DFT results

Q: What does HSE06 give for Zr3TiO8 (space group Fmm2)?
A: The computed band gap is 5.19 eV.

Q: What does r2SCAN give for Ba7Cu5 (space group C2/m)?
A: The magnetic moment is 0.00 μB/atom.

Task: estimate the r2SCAN result for V3Mo3Si2(02-21) surface (space group R32).
Answer: surface energy 3.13 J/m2

Q: What does r2SCAN give for the (331) surface of luzonite Ga3AlAs4 (space group P-43m) (remark: may be polar)?
A: The surface energy is 0.96 J/m2.

Q: What does HSEsol give for HgTeO4 (space group P2/c)?
A: The magnetic moment is 0.00 μB/atom.

Q: What does evGW0 give for CdCN2 (space group R-3m)?
A: The computed band gap is 4.30 eV.

Q: What does r2SCAN give for Zr3TiN4(01-15) surface (space group R-3m)?
A: The work function is 2.72 eV.

Q: What does HSE06 give for Sr2AuSb (space group Fm-3m)?
A: The birefringence at 193 nm on HSE06's bands is 0.000 and the refractive index at 193 nm on HSE06's bands is 1.82.

Q: What does HSE06, with r²SCAN's spin-orbit correction give for Ba2AuBi (space group Fm-3m)?
A: The computed band gap in the photodiode is 0.56 eV.

Task: estimate the r2SCAN result for LiTaIr2 (space group Fm-3m) (no spin).
Answer: formation energy -0.68 eV/atom

Q: What does r²SCAN+rVV10 give for In4SbAs3(211) surface (space group P-43m)?
A: The surface energy is 0.80 J/m2.

Q: What does at 0 K, r²SCAN give for CdZnS2 (space group P-4m2)?
A: The largest clamped Pockels coefficient r is 2.99 pm/V, the clamped n³r over the permittivity along the field in the best direction is 4.28 pm/V and the largest clamped n³r is 38.5 pm/V.